We ran HSE06+D3(BJ) on a Se vacancy with added F near the interface of amorphous HfO2 on monolayer WSe2 (1.6 Å into the monolayer WSe2 from interface 1) (remark: one site in one model; includes a wider rearrangement of the stack; its depth differs with its charge; this method missed its lab check) and found that its transition level above valence band of monolayer WSe2 (+1/-1) is 0.27 eV and its transition level above valence band of monolayer WSe2 (-1/-2) is 1.24 eV.